Computed values

1. Bi5Ir2O12 (C2/m): DFT (r2SCAN) calculated bandgap energy 0.00 eV
2. As₂S₃ (R3̄m, no. 166): vdW-DF-cx calculated bandgap energy 0.73 eV; vs experiment: As2S3 (phase not stated): band gap 2.44 eV